First-principles data

According to DD-RSH-CAM, B on F's site in rutile MgF2 (P42/mnm) (remark: this charge state isn't settled) has a nearest-neighbour distance d_NN of B (neighbour: Mg), charge -1 of 2.19 angstrom, a displacement of B from the lattice site in charge state -1 of 0.51 angstrom, a nearest-neighbour distance d_NN of B (neighbour: Mg), charge -2 of 2.23 angstrom, a displacement of B from the lattice site in charge state -2 of 1.20 angstrom, a nearest-neighbour distance d_NN of B (neighbour: Mg), charge -3 of 2.20 angstrom and a displacement of B from the lattice site in charge state -3 of 1.39 angstrom.